{"formula": "interstitial F at the asymmetric 52.2° grain boundary (3 -4 0)/(2 -11 10) (Σ75) in bcc Mo", "case": "site ranked 41 of 129 from the most stable by a learned potential, 0.67 solute atoms per nm²", "xc": "LAK + Landauer transport", "remark": "the same calculation in r2SCAN missed its lab check on pure metals' clean boundaries; it moved off that site as it relaxed", "specific resistance added to the clean boundary's [fΩ m²]": 0.033, "specific resistance [fΩ m²]": 1.03, "mean electron reflection probability (incident from the (3 -4 0) grain) [%]": 54.3, "mean electron reflection probability (incident from the (2 -11 10) grain) [%]": 53.6, "Landauer conductance per area [×10¹⁵ S/m²]": 0.5230}